* Mg2Sn2Sb3P in C2: r²SCAN with spin-orbit coupling overall share of the valence edge's spins on one axis in r2SCAN 86 %, spin splitting at the conduction edge in r2SCAN 13 meV, linear coefficient of the conduction edge's spin splitting in r2SCAN 0.67 eV Å, share of Rashba's pattern in the conduction edge's spins in r2SCAN 79 %, share of the conduction edge's spins on one axis in r2SCAN 77 %, overall share of the conduction edge's spins on one axis in r2SCAN 77 %